Calculated properties

| formula | space group | functional | result |
|---|---|---|---|
| Cu2AuAl2 | C2/m | r2SCAN | density of electronic states at ε_F 0.20 per eV per atom |
| MnFeCo2 | P4/mmm | r2SCAN | Mn 3d partial density of states at the Fermi level per eV per Mn atom 0.39; Fe 3d partial density of states at the Fermi level per eV per Fe atom 0.055; Co 3d partial density of states at the Fermi level per eV per Co atom 0.30 |
| Sr2V(PO4)3 | C2/c | r2SCAN | ΔH_f -2.69 eV/atom |
| Ta6Mo5Fe | Immm | r2SCAN | size of the spin moment per iron atom with spin-orbit interaction included 1.60 Bohr magnetons |